Crystal, Symmetry, Theory, ⟨ħω_p⟩ [eV]
Y2Re2C3, C2/m, "r2SCAN, from the Fermi surface", 3.35
K3Ag2Au2Se2, P-3m1, "r2SCAN, from the Fermi surface", 2.53
MgCo4Ge6, I-42m, "r2SCAN, from the Fermi surface", 2.84
Y3GaGe2, Cmcm, "PBE, from the Fermi surface", 2.95
Ni11P4, P1, "r2SCAN, from the Fermi surface", 2.65
Y3Pt4, R-3, "r2SCAN, from the Fermi surface", 2.85
CaNi2P2, I4/mmm, "r2SCAN, from the Fermi surface", 4.74
LuThSe4, P4mm, "r2SCAN, from the Fermi surface", 4.14
Sr4InGe3, Imm2, "r2SCAN, from the Fermi surface", 2.64
LiIr2Ga, Fm-3m, "r2SCAN, from the Fermi surface", 8.46
BaCoP2, Cmcm, "r2SCAN, from the Fermi surface", 0.59
rocksalt PaAs, -, "r2SCAN, from the Fermi surface", 2.44